At the GGA-PBEsol level, ordered Na0.25Li0.75CuS (C2/m) shows a bulk modulus of 55 GPa.